First-principles data

We ran LAK on r2SCAN geometries on an In atom (bonded to 5 O and 1 H; to 6 O without the defect; 2.27 Å from the defect) at an O vacancy holding two H (charge +2; as one H on metal and a hydroxyl; the missing O was bonded to 2 In and 1 Ga; nearest metals Ga at 1.9 Å, In at 2.0 Å, In at 2.3 Å, Ga at 3.3 Å and Zn at 3.6 Å) in amorphous InGaZnO4 quenched at 3 K/ps (remark: such values missed their lab check, which had only other elements; a learned potential made the glass) and found that its ¹¹⁵In NQCC (C_Q) is 253 MHz.